ScZr$_{6}$N$_{8}$ (Fm-3m), Al as a dilute alloying solute; r²SCAN; dilute heat of solution of Al: -1.84 eV; dissolution energy of aluminum at saturation: 0.45 eV; volume change per Al solute atom: -4.3 Å^3
Ta$_{5}$B$_{6}$ (Cmmm), Al as a dilute alloying solute; r²SCAN; dilute heat of solution of Al: 0.79 eV; dissolution energy of aluminum at saturation: 0.84 eV; volume change per Al solute atom: -2.6 Å^3